A (113) slab of NbPd6Al (space group #123) was studied in r²SCAN, where its WF equals 4.7 eV.

A (010) slab of Hg2InBr (space group #63) was studied in r²SCAN+rVV10, where its WF equals 3.8 eV.

Within r²SCAN, a (100) slab of Ag3Al (space group #59) is found to have a WF of 4.7 eV.

Within r²SCAN, a (010) slab of YRhZn2 (space group #63) is found to have a WF of 3.1 eV.

A (131) slab of LaCu4Si2 (space group #65) was studied in r²SCAN, where its WF equals 4.1 eV.

The (01-18) surface of Y4N3 (space group R-3m) was studied in r²SCAN+D4, where its WF equals 2.4 eV.

A (210) slab of CsCl-type OsAl was studied in r²SCAN, where its WF equals 4.6 eV.

Within r²SCAN, a (10-12) slab of ErPd3Zn2 (space group #194) is found to have a WF of 3.6 eV.